At the rev-vdW-DF2 level, CH3 adsorbed on Ru(0001) precovered with 1,5-cyclooctadiene at 1.3 molecules per nm² (1.59 nm² cell, cod: 1,5-cyclooctadiene) shows a shortest C-Ru distance (adsorbate C, surface Ru) of 2.28 Å and a maximum C–H bond distance in the adsorbate of 1.13 Å.